DFT results

formula	space group	case	method	calculated lowest direct band-gap energy E_dir [eV]
cubic germanium nitride	I-43d, #220	external pressure of 2 GPa	PBEsol	2.025